DFT results

Be3CO (R-3) was studied in r2SCAN, where its theoretical band gap E_g equals 2.43 eV.
Within r2SCAN+rVV10, LaOPPt (C2/c, monoclinic) is found to have a theoretical band gap E_g of 0.00 eV.
Within HSE06, CsO₂Ru (Cmcm, orthorhombic) is found to have a theoretical band gap E_g of 2.91 eV.
Within r2SCAN, Sc3TiO2N2 (P4/mmm) is found to have a theoretical band gap E_g of 0.00 eV.
B₅N₃O₃ (Ama2, orthorhombic) was studied in r2SCAN, where its theoretical band gap E_g equals 5.00 eV.
N₆Nb₂NiTa₃ (P6̄m2, hexagonal) was studied in r2SCAN, where its theoretical band gap E_g equals 0.00 eV.
Ta7B2 (Pmc21) was studied in r2SCAN, where its theoretical band gap E_g equals 0.00 eV.
GeSe₆Si₂ (Fdd2, orthorhombic) was studied in r2SCAN+rVV10, where its theoretical band gap E_g equals 2.14 eV.